Computed values

| compound | symmetry | system | functional | remark | result |
|---|---|---|---|---|---|
| NaLuO2 | #194 | - | r2SCAN | without LO-TO splitting | maximum zone-center phonon frequency (no LO-TO splitting) 519 cm^-1 |
| YCuTe2O8 | P-1 | on the lattice of YCuW2O8 | r2SCAN | without LO-TO splitting | maximum zone-center phonon frequency (no LO-TO splitting) 787 cm^-1 |
| Be2Zn3SSe4 | #160 | pressure: 6 GPa | PBEsol | - | lowest optical-branch frequency at the BZ center (negative for an imaginary mode) 37.27 cm^-1; direction-averaged optical dielectric constant 6.600; long-wavelength refractive index n∞ averaged over polarisation directions 2.569; refractive index difference ne − no 0.026 |
| LaCo4Al3 | #166 | constrained to the LaPt4Al3 lattice | r2SCAN | - | lowest optical-branch frequency at the BZ center (negative for an imaginary mode) 31.32 cm^-1 |
| Ga2Se2Te | #109 | (100) plane strained biaxially by +4.5%, remaining dimensions unchanged | B1WC | - | calculated smallest valence-to-conduction band gap at the same k-point 2.163 eV |
| cubic zirconium(III) nitride | - | -2.4% (111) biaxial strain | MACE-MPA-0 (machine-learned potential) | - | lowest optical-branch frequency at the BZ center (negative for an imaginary mode) 430.1 cm^-1 |
| La2Mn2O3Te2 | #71 | - | PBEsol | - | θD from elastic constants 308.9 K |
| TaNbCuAl3 | #160 | -2% strain applied along the [1-100] axis | HISS | - | mean atomic volume 15 Å^3/atom |
| CoNiAgIr | #25 | -1% strain applied along the [010] axis | SevenNet-l3i5 (machine-learned potential) | - | energy difference ΔE with respect to the unstrained lattice 0.959 meV atom⁻¹; axial stress under uniaxial loading (tensile positive) -2.225 GPa |
| CsBrF6 | R-3m | - | r2SCAN | - | ρ_calc 3.611 g/cc; mean distance to the closest neighbouring atom 2.053 Å; lattice constant a 5.773 Å; unit-cell parameter c 15.62 Å; average distance from the Br site to its 6 nearest neighbors 1.880 Å |
| NbAl | #8 | - | HSE06 | - | electronic DOS in a window of about ±0.2 eV centered on the Fermi energy 0.380 states/eV per atom |
| TaTiB4 | P6/mmm | - | r2SCAN | - | calculated band gap 0.0 eV |